With binary-encounter-Bethe (BEB) theory on G0W0 levels//ωB97X-D3(BJ), we obtain for gaseous BMe2(dmae) (name: (2-dimethylaminoethoxy)dimethylborane) (remark: not checked against measurements) a total electron-impact ionization cross section at 70 eV of 24.1 Å², a total electron-impact ionization cross section at 100 eV of 23.6 Å², a total electron-impact ionization cross section at 200 eV of 18.8 Å², a total electron-impact ionization cross section at 500 eV of 11.0 Å² and a total electron-impact ionization cross section at 1000 eV of 6.69 Å². With HSE06 on r2SCAN+rVV10 geometries, we obtain for zb Zn0.67Mg0.33O with 8.33% anion substitution by Se (stress-free, one quasi-random Zn32Mg16O44Se4 cell) (remark: this method missed its lab check) a calculated energy band gap (counting any defect levels) of 1.97 eV.